First-principles data

| Crystal | Space group | Case | Functional | Remark | Result |
|---|---|---|---|---|---|
| Pt5Pd3(110) | P4/mmm | thickness t = 5.9 Å | HSE06 | - | calculated VBM–CBM gap 0.00 eV |
| Y4SiGeS2 | I-4m2 | Ge-site Bi, 1 out of 4 | HSE06 | doubtful: it includes the strain energy of another functional's geometry | substitution energy E_sub 0.16 eV |
| Ba3Hf2O7 | I4/mmm | V substituting for Hf, 1 in 4 | HSE06 | - | calculated HOMO-LUMO gap 2.929 eV; maximum local spin moment 0.986 Bohr magnetons |
| BeCdO2(110) | I-42d | thickness t = 8.2 Å | PBEsol | - | calculated VBM–CBM gap 1.67 eV |
| SrRu2Ge2(101) | I4/mmm | thickness t = 11.9 Å | WC | doubtful: it includes the strain energy of another functional's geometry | γ_surf 1.75 J/m² |
| Ta5Ru6Cu | Immm | (001) surface, 19.7 Å film | PBEsol | - | DOS within ~0.2 eV of E_F 0.587 states/eV per atom |
| YGa3Al2(10-10) | P-3m1 | thickness t = 15.7 Å | PBEsol | - | calculated VBM–CBM gap 0.00 eV |
| MnGaSi | I4/mmm | - | r²SCAN | - | formation energy -0.12 eV per atom |
| Ta5Mo4Ni | P4/mmm | - | SevenNet-0 (machine-learned potential) | - | mean atomic volume 16.5 Å3/atom |
| MgLaIr2Ge2 | P-3m1 | - | PBEsol | - | bulk elastic modulus 126 GPa |
| SrTl(110) | Pm-3m | thickness t = 17.0 Å | r²SCAN | - | γ_surf 0.56 J/m² |
| WMo3P6As2 | Cm | - | r2SCAN+D3(BJ) | - | DOS within ~0.4 eV of E_F 0.173 states/eV per atom |
| Co6Ni7Cu | P3m1 | - | PBEsol | - | cell length a 2.455 Å; cell length c 28.04 Å |
| Cr2FeGaN | P4/mmm | - | r²SCAN | doubtful: the cell may not be fully relaxed | DOS within ~0.4 eV of E_F 0.741 states/eV per atom; spin polarization near the Fermi level -24.38 % |
| FeB4 | P63/mmc | (10-10) surface, 4.9 Å film | PBEsol | - | workfunction 4.83 eV |
| W4Ni3 | P1 | - | r²SCAN | - | DOS within ~0.4 eV of E_F 0.875 states/eV per atom |
| GaAl2N2P | P3m1 | Al-site Mg (site 3 of 4), 1 out of 16 | r²SCAN | - | substitution energy E_sub -0.19 eV |
| Zr5TiZn4(110) | P4/mmm | thickness t = 9.2 Å | PBEsol | - | γ_surf 1.79 J/m² |
| TaNi7 | Fm-3m | - | r²SCAN | - | cell length a 7.133 Å |
| fluorite-type PtSn2 | Fm-3m | Sb substituting for Pt, 1 in 8 | WC | doubtful | DOS within ~0.4 eV of E_F 0.502 states/eV per atom |
| ZrTiFe2 | P4/mmm | - | PET-OMat-S (machine-learned potential) | - | bulk elastic modulus 161 GPa |
| V2AlF9 | P-3m1 | - | HSE06 | doubtful | calculated widest band gap in the vicinity of the Fermi level 2.920 eV |
| NbWMo2C2 | P21 | neutral H interstitial defect, 24-atom cell, chemical potentials of the pure elements | PBEsol | - | E_form -0.09 eV |
| NbVC | P3m1 | neutral Nb antisite on the vanadium site (site 2 of 3), 36-atom cell, chemical potentials of the pure elements | r²SCAN | - | E_form -0.06 eV |
| Pb4Sn2S3Se3 | Cm | - | r²SCAN | - | calculated widest band gap in the vicinity of the Fermi level 0.466 eV; calculated HOMO-LUMO gap 0.466 eV |
| Sc6Zr2O | C2/m | - | SevenNet-0 (machine-learned potential) | doubtful: it relaxed to a cell whose proportions differ from the given one's by over 8% | minimum optical phonon frequency ω_min at the Γ point (imaginary modes negative) 43.51 cm-1 |
| langasite-type Sr3Al3Si2NbO14 | - | - | PBEsol | - | optical transition energy (median) 10.06 eV |
| CsHgFCl2(010) | P21/m | thickness t = 9.0 Å | HSE06 | doubtful: the cells may differ in a second way, such as a distortion that only some of them made, so their differences needn't come from the stated change | E_vac − E_CBM 2.96 eV |
| SnPbGe5Se5Te2 | Imm2 | - | SCAN+rVV10 | doubtful: it includes the strain energy of another functional's geometry | formation energy -0.19 eV per atom |
| Y2PTe | R3m | - | HSE06 | - | DOS within ~0.4 eV of E_F 0.381 states/eV per atom |
| η-carbide-type Ti4Ni2O | - | Ni-site Fe, 1 out of 8 | PBEsol | - | DOS within ~0.4 eV of E_F 1.016 states/eV per atom; spin polarization near the Fermi level 1.40 %; total spin moment m_s of the cell 0.958 Bohr magnetons; maximum local spin moment 0.115 Bohr magnetons |
| Ti2SiGe3 | C222 | neutral Si vacancy, 36-atom cell, from the pure elements | r²SCAN | - | E_form 1.82 eV |